First-principles data

Within r2SCAN meta-GGA, Er7 Ir2 Se2 [Imm2, No. 44] (remark: 4f levels left out) is found to have a computed band gap of 0.00 eV.

La1 N11 Si6 Y2 [P4bm, No. 100] was studied in an optimally tuned hybrid with spin-orbit coupling, where its computed band gap equals 4.91 eV.

Ba2 F1 O4 Rb1 Si1 [I4/mcm, No. 140] was studied in HSE06 hybrid DFT, where its computed band gap equals 6.08 eV.

Within DD-RSH-CAM with spin-orbit coupling, LiCaCuGeS4 [Pc] is found to have a computed band gap of 4.07 eV.

Re3 Ru1 Y2 [P63/mmc, No. 194] was studied in r2SCAN meta-GGA, where its computed band gap equals 0.00 eV.

Within r2SCAN meta-GGA, B2 Ni1 W1 [Pnma, No. 62] is found to have a computed band gap of 0.00 eV.

C2 Ca1 Hf3 N2 [R-3m, No. 166] was studied in HSE06 hybrid DFT, where its computed band gap equals 0.00 eV.

Cd1 Hg1 S4 Zn2 [I-42m, No. 121] was studied in G0W0 with spin-orbit coupling, where its computed band gap equals 2.20 eV.

chromium borate (CrBO3) [R-3c, No. 167] was studied in HSE06 hybrid DFT, where its computed band gap equals 4.51 eV.

CaTiSiO5 [C2/c] was studied in HSE06 hybrid DFT, where its computed band gap equals 4.72 eV.

Within HSE06 hybrid DFT, Rb6Cr7Te10 [Amm2] is found to have a computed band gap of 1.57 eV.

Ag2 B4 O7 [I41cd, No. 110] was studied in HSE06 hybrid DFT, where its computed band gap equals 4.19 eV.

Within HSE06 hybrid DFT, Ca1 Ge1 N2 [Pca21, No. 29] is found to have a computed band gap of 3.81 eV.

NdNiAl4Ge2 [R-3m] was studied in r2SCAN meta-GGA (remark: 4f levels left out), where its computed band gap equals 0.00 eV.

Within HSE06 hybrid DFT, Al2 Be2 C1 S1 Se2 [Pmm2, No. 25] is found to have a computed band gap of 1.87 eV.

YScO4H2 [R-3m] was studied in an optimally tuned hybrid with spin-orbit coupling, where its computed band gap equals 6.86 eV.

B2 O6 Sc1 V1 [R-3, No. 148] was studied in HSE06 hybrid DFT, where its computed band gap equals 3.43 eV.

Co1 S2 Zn1 [R3m, No. 160] was studied in HSE06 hybrid DFT, where its computed band gap equals 2.55 eV.

Within HSE06 hybrid DFT, K2BaNiV2O8 [P-3m1] is found to have a computed band gap of 5.05 eV.

MgZnB24C4 [Imm2] was studied in r2SCAN meta-GGA, where its computed band gap equals 1.72 eV.

GeIrSe [P21/c] was studied in r²SCAN+rVV10, where its computed band gap equals 1.01 eV.

Within DD-RSH-CAM with spin-orbit coupling, pyrostilpnite silver thioantimonite is found to have a computed band gap of 2.31 eV. Experiment gives Ag3SbS3 (pyrargyrite, R3c) an optical gap of 1.93 eV (single crystal, 300 K, synthetic crystal, absorption edge).

GdYN2 [R-3m] was studied in HSE06 hybrid DFT, where its computed band gap equals 0.51 eV.

Within r²SCAN+U+rVV10, Co1 Mo1 O6 Te1 [P21212, No. 18] is found to have a computed band gap of 2.72 eV.

Within HSE06 hybrid DFT, indium monosulfide (InS) [Cmce, No. 64] is found to have a computed band gap of 1.16 eV. Experiment gives InS (β, orthorhombic, Pnnm) a band gap of 2.07 eV (indirect).

Ba1 Mg1 O6 Pt2 [P63/mcm, No. 193] was studied in HSE06 hybrid DFT, where its computed band gap equals 4.04 eV.

Within r²SCAN+rVV10, Ag1 Cd4 P11 [F-43m, No. 216] is found to have a computed band gap of 0.29 eV.

Within DD-r²SCANH, MgAl2SiP4 [Pc] is found to have a computed band gap of 2.47 eV.

Within optB86b-vdW, GeF4 [I4/mmm] is found to have a computed band gap of 3.80 eV.

Within HSE06 hybrid DFT, F1 Li3 Nb4 O7 [P63mc, No. 186] is found to have a computed band gap of 1.84 eV.

Cs3KHf2O6 [Ama2] was studied in DD-r²SCANH with spin-orbit coupling, where its computed band gap equals 6.92 eV.

Tb4MgAs4Te [I-4] was studied in HSE06 hybrid DFT (remark: 4f levels left out), where its computed band gap equals 0.00 eV.